ordered Sn0.2Ge0.8Se0.2Te0.8 (space group Cm); DFT-PBEsol; theoretical widest band gap in the vicinity of the Fermi level: 0.551 eV; theoretical energy of the lowest unoccupied state relative to the highest occupied state: 0.551 eV
indium arsenide, (110) facet, film thickness 10.9 Å; DFT-r2SCAN (remark: doubtful: it includes the strain energy of another functional's geometry); surface energy: 0.6 J m⁻² [measured: surface energy 0.43 J/m² (single crystal, (110) face, indentation)]
CsRbPt3S4 (space group Fmm2), (110) facet, film thickness 11.0 Å; DFT-PBE; electron work function: 4.0 eV
SiGe2C2 (space group Cm); DFT-r2SCAN; theoretical E_gap: 0.0 eV